{"compound": "aqueous-phase hydrolysis of the Si-Ge linkage by water in the Si(OH)2F-GeH3 cluster representing SiGe", "system": "3 further explicit waters, in pure water, associative path", "method": "ωB97M-V/SMD//B3LYP-D4", "remark": "this method missed its lab check; ωB97M-V's barriers for Ge and SiGe are far above those from measured etch rates", "Gibbs energy barrier at 25 °C (largest rise from the reactants or any minimum reached first) [kJ/mol]": 70.9, "log10 of the Eyring rate per bond in s⁻¹ (25 °C, in pure water)": 0.4}
{"compound": "aqueous Si(SiH3)3–F + H2O reaction (Si–F cleavage, cluster model of Si following a halogen etch)", "system": "no further explicit waters, etchant at 1 mol/L, direct path with no adduct", "method": "r2SCAN-D4/SMD//B3LYP-D4", "remark": "this method missed its lab check", "Gibbs energy barrier at 25 °C (largest rise from the reactants or any minimum reached first) [kJ/mol]": 126.6, "log10 of the Eyring rate per bond in s⁻¹ (25 °C, in pure water)": -9.4}
{"compound": "HF2⁻-mediated Ga–N bond scission in the GaN model cluster GaCl2(H2O)-NHGa(OH)2(H2O) in water", "system": "3 further explicit waters, etchant at 1 mol/L, an alternative to the lowest path found, a path on which the metal first binds the new group", "method": "r2SCAN-D4/SMD//B3LYP-D4", "remark": "this method missed its lab check; the metal has fewer neighbors than in many solids, so may react far more easily than its film; the metal may hold too few waters; ωB97M-V's barriers on metals are below measured ones; forms with a further bridge, which can be much lower, were left out", "Gibbs energy barrier at 25 °C (largest rise from the reactants or any minimum reached first) [kJ/mol]": 59.0}
{"compound": "the aqueous cleavage of the Sc-O bond of Sc(OH)2(H2O)-OSc(OH)2(H2O) (a cluster model of Sc2O3) by H2O2 (keeping its O-O bond)", "system": "3 further explicit waters, etchant at 1 mol/L, an alternative to the lowest path found, a path on which the metal first binds the new group", "method": "r2SCAN-D4/SMD//B3LYP-D4", "remark": "this method missed its lab check; the metal has fewer neighbors than in many solids, so may react far more easily than its film; the metal may hold too few waters; ωB97M-V's barriers on metals are below measured ones; forms with a further bridge, which can be much lower, were left out", "Gibbs energy barrier at 25 °C (largest rise from the reactants or any minimum reached first) [kJ/mol]": 48.4}
{"compound": "aqueous cleavage of the Si-O bond of SiF-O at a bridgehead of the cage Si(OSiH2O)3SiH (a cluster model of SiO2) by HF2⁻", "system": "3 further explicit waters, etchant at 1 mol/L, an alternative to the lowest path found, associative path", "method": "ωB97M-V/SMD//B3LYP-D4", "remark": "this method missed its lab check", "Gibbs energy barrier at 25 °C (largest rise from the reactants or any minimum reached first) [kJ/mol]": 42.2}
{"compound": "the aqueous cleavage of the Si-O bond of Si(CH=CH2)(CH3)2-OSiH3 (a cluster model of a silylated oxide or low-k film) by HF", "system": "3 further explicit waters, etchant at 1 mol/L, associative path", "method": "r2SCAN-D4/SMD//B3LYP-D4", "remark": "this method missed its lab check", "Gibbs energy barrier at 25 °C (largest rise from the reactants or any minimum reached first) [kJ/mol]": 93.6, "log10 of the Eyring rate per bond in s⁻¹ (25 °C, 1 mol/L of etchant)": -3.6}
{"compound": "reaction in which H2O2 in water oxidizes the aluminum–phosphorus bond of the AlP model cluster AlCl2(H2O)-PH2", "system": "3 further explicit waters, etchant at 1 mol/L, multistep oxidation", "method": "ωB97M-V/SMD//B3LYP-D4", "remark": "this method missed its lab check; probably too high, as this functional overestimates saddles with a long O-O bond; the metal has fewer neighbors than in many solids, so may react far more easily than its film; the metal may hold too few waters; ωB97M-V's barriers on metals are below measured ones", "Gibbs energy barrier at 25 °C (largest rise from the reactants or any minimum reached first) [kJ/mol]": 83.3, "log10 of the Eyring rate per bond in s⁻¹ (25 °C, 1 mol/L of etchant)": -1.8}
{"compound": "aqueous cleavage of the Si-Ge bond of SiH-Ge at a corner of a ten-atom cage cut from silicon and capped with H, as on a (111) face, with Si elsewhere (a cluster model of SiGe) by HF", "system": "3 further explicit waters, etchant at 1 mol/L, an alternative to the lowest path found, direct path with no adduct", "method": "ωB97M-V/C-PCM//B3LYP-D4", "remark": "this method missed its lab check; ωB97M-V's barriers for Ge and SiGe are far above those from measured etch rates", "Gibbs energy barrier at 25 °C (largest rise from the reactants or any minimum reached first) [kJ/mol]": 130.3}
{"compound": "aqueous cleavage of the Zn-O bond of Zn(OH)(H2O)2-OZn(OH)(H2O)2 (a cluster model of an oxide of In, Ga, Zn or Sn, such as IGZO or ITO) by water (helped by NH3)", "system": "3 further explicit waters, etchant at 1 mol/L, hydrolysis", "method": "ωB97M-V/C-PCM//B3LYP-D4", "remark": "this method missed its lab check; the metal has fewer neighbors than in many solids, so may react far more easily than its film; the metal may hold too few waters; ωB97M-V's barriers on metals are below measured ones; forms with a further bridge, which can be much lower, were left out", "Gibbs energy barrier at 25 °C (largest rise from the reactants or any minimum reached first, even off the path) [kJ/mol]": 59.5, "log10 of the Eyring rate per bond in s⁻¹ (25 °C, 1 mol/L of etchant)": 2.4}
{"compound": "HF2⁻-mediated Ti–O bond scission in the TiO2 model cluster TiF3-OTi(OH)3 in water", "system": "3 further explicit waters, etchant at 1 mol/L, an alternative to the lowest path found, a path on which the metal first binds the new group", "method": "ωB97M-V/C-PCM//B3LYP-D4", "remark": "this method missed its lab check; the metal has fewer neighbors than in many solids, so may react far more easily than its film; the metal may hold too few waters; ωB97M-V's barriers on metals are below measured ones; forms with a further bridge, which can be much lower, were left out", "Gibbs energy barrier at 25 °C (largest rise from the reactants or any minimum reached first) [kJ/mol]": 79.5}
{"compound": "the aqueous cleavage of the Si-N bond of Si(OSiH3)3-NHSiH3 (a cluster model of silicon oxynitride) by H3PO4 with H3O⁺", "system": "3 further explicit waters, etchant at 1 mol/L, its parts already together, associative path", "method": "PBE0-D3(BJ)/SMD//B3LYP-D4", "remark": "this method missed its lab check; ωB97M-V's Si-N barriers are far below those from measured etch rates", "Gibbs energy barrier at 25 °C (largest rise from the reactants or any minimum reached first) [kJ/mol]": 43.7, "log10 of the Eyring rate per bond in s⁻¹ (25 °C, 1 mol/L of preassociated etchant)": 5.1}
{"compound": "reaction of aqueous HF2⁻ with Si(OSiH3)(SiH3)2-H (a cluster model of the native oxide on silicon) that breaks the Si-H bond", "system": "3 further explicit waters, etchant at 1 mol/L, associative path", "method": "ωB97M-V/C-PCM//B3LYP-D4", "remark": "this method missed its lab check", "Gibbs energy barrier at 25 °C (largest rise from the reactants or any minimum reached first) [kJ/mol]": 72.1, "log10 of the Eyring rate per bond in s⁻¹ (25 °C, 1 mol/L of etchant)": 0.2}
{"compound": "Si–Si scission by HF(aq) in SiH3-SiH3 (Si cluster model)", "system": "6 further explicit waters, etchant at 1 mol/L, an alternative to the lowest path found, associative path", "method": "PBE0-D3(BJ)/SMD//B3LYP-D4", "remark": "this method missed its lab check; rough, as a constrained structure stands in for a saddle", "Gibbs energy barrier at 25 °C (largest rise from the reactants or any minimum reached first) [kJ/mol]": 118.3}
{"compound": "Si–N scission of a water-solvated silicon nitride cluster (Si(NH2)2(OH)-NH2) by H3PO4 in combination with the H3O⁺ cation", "system": "3 further explicit waters, etchant at 1 mol/L, its parts already together, associative path", "method": "ωB97M-V/SMD//B3LYP-D4", "remark": "this method missed its lab check; ωB97M-V's Si-N barriers are far below those from measured etch rates", "Gibbs energy barrier at 25 °C (largest rise from the reactants or any minimum reached first) [kJ/mol]": 40.0, "log10 of the Eyring rate per bond in s⁻¹ (25 °C, 1 mol/L of preassociated etchant)": 5.8}
{"compound": "the aqueous cleavage of the Si-Si bond of SiF3-Si(SiH3)(GeH3)2 (a cluster model of SiGe) by water", "system": "3 further explicit waters, in pure water, associative path", "method": "ωB97M-V/SMD//B3LYP-D4", "remark": "this method missed its lab check", "Gibbs energy barrier at 25 °C (largest rise from the reactants or any minimum reached first) [kJ/mol]": 73.1, "log10 of the Eyring rate per bond in s⁻¹ (25 °C, in pure water)": 0.0}
{"compound": "F⁻-induced Ge–N scission under aqueous conditions in the GeF3-NHGe(OH)3 cluster model of an oxidized germanium nitride surface", "system": "3 further explicit waters, etchant at 1 mol/L, an alternative to the lowest path found, associative path", "method": "LC-ωPBE-D3(BJ)/SMD//B3LYP-D4", "remark": "this method missed its lab check", "Gibbs energy barrier at 25 °C (largest rise from the reactants or any minimum reached first) [kJ/mol]": 51.8}
{"compound": "aqueous oxidation of the Ge-Si bond of Ge(OH)-Si at a corner of a ten-atom cage cut from silicon and capped with H, as on a (111) face, with Si elsewhere (a cluster model of SiGe) by H2O2", "system": "3 further explicit waters, etchant at 1 mol/L, an alternative to the lowest path found, multistep oxidation", "method": "ωB97M-V/SMD//B3LYP-D4", "remark": "this method missed its lab check; ωB97M-V's barriers for Ge and SiGe are far above those from measured etch rates", "Gibbs energy barrier at 25 °C (largest rise from the reactants or any minimum reached first) [kJ/mol]": 92.1}
{"compound": "Si–Si bond rupture in aqueous medium with HF2⁻ as the etching species (silicon represented by the cluster SiH(SiH3)2–SiH3)", "system": "6 further explicit waters, etchant at 1 mol/L, associative path", "method": "ωB97M-V/SMD//B3LYP-D4", "remark": "this method missed its lab check; rough, as its top isn't a saddle", "Gibbs energy barrier at 25 °C (largest rise from the reactants or any minimum reached first) [kJ/mol]": 123.8, "log10 of the Eyring rate per bond in s⁻¹ (25 °C, 1 mol/L of etchant)": -8.9, "log10 of the second-order Eyring rate constant per bond in L mol⁻¹ s⁻¹ (25 °C, dilute limit)": -8.9}
{"compound": "the aqueous oxidation of the Si-C bond of Si(OH)F2-CH2SiH3 (a cluster model of SiC or SiCO) by peracetic acid", "system": "3 further explicit waters, etchant at 1 mol/L, multistep oxidation", "method": "PBE0-D3(BJ)/SMD//B3LYP-D4", "remark": "this method missed its lab check", "Gibbs energy barrier at 25 °C (largest rise from the reactants or any minimum reached first) [kJ/mol]": 113.3, "log10 of the Eyring rate per bond in s⁻¹ (25 °C, 1 mol/L of etchant)": -7.1}
{"compound": "the aqueous cleavage of the Si-N bond of Si(NH2)2-NH in the ring Si(NH2)2NH(SiH2NH)3 (a cluster model of silicon nitride) by OH⁻", "system": "3 further explicit waters, etchant at 1 mol/L, an alternative to the lowest path found, associative path", "method": "PBE0-D3(BJ)/SMD//B3LYP-D4", "remark": "this method missed its lab check; ωB97M-V's Si-N barriers are far below those from measured etch rates", "Gibbs energy barrier at 25 °C (largest rise from the reactants or any minimum reached first) [kJ/mol]": 80.4}
{"compound": "Ge-Ge bond scission of the Ge model cluster GeH(OH)2-GeH3 by HF in the presence of H3O⁺ in water", "system": "3 further explicit waters, etchant at 1 mol/L, its parts already together, associative path", "method": "PBE0-D3(BJ)/SMD//B3LYP-D4", "remark": "this method missed its lab check; ωB97M-V's barriers for Ge and SiGe are far above those from measured etch rates", "Gibbs energy barrier at 25 °C (largest rise from the reactants or any minimum reached first, even off the path) [kJ/mol]": 158.8, "log10 of the Eyring rate per bond in s⁻¹ (25 °C, 1 mol/L of preassociated etchant)": -15.0}
{"compound": "aqueous-phase reaction of HF with Si(OH)3-Si(SiH3)3 (Si cluster model) that breaks the Si-Si bond", "system": "3 further explicit waters, etchant at 1 mol/L, associative path", "method": "ωB97M-V/SMD//B3LYP-D4", "remark": "this method missed its lab check", "Gibbs energy barrier at 25 °C (largest rise from the reactants or any minimum reached first) [kJ/mol]": 51.9, "log10 of the Eyring rate per bond in s⁻¹ (25 °C, 1 mol/L of etchant)": 3.7, "log10 of the second-order Eyring rate constant per bond in L mol⁻¹ s⁻¹ (25 °C, dilute limit)": 3.7}
{"compound": "the aqueous cleavage of the Ge-O bond of Ge(OH)3-OGe(OH)3 (a cluster model of GeO2) by HF2⁻", "system": "2 further explicit waters, etchant at 1 mol/L, associative path", "method": "ωB97M-V/SMD//B3LYP-D4", "remark": "this method missed its lab check", "Gibbs energy barrier at 25 °C (largest rise from the reactants or any minimum reached first) [kJ/mol]": 13.4, "log10 of the Eyring rate per bond in s⁻¹ (25 °C, 1 mol/L of etchant)": 10.5}
{"compound": "the aqueous cleavage of the Si-H bond of SiH(GeH3)(OH)-H (a cluster model of SiGe) by OH⁻", "system": "3 further explicit waters, etchant at 1 mol/L, associative path", "method": "ωB97M-V/C-PCM//B3LYP-D4", "remark": "this method missed its lab check", "Gibbs energy barrier at 25 °C (largest rise from the reactants or any minimum reached first) [kJ/mol]": 52.0, "log10 of the Eyring rate per bond in s⁻¹ (25 °C, 1 mol/L of etchant)": 3.7}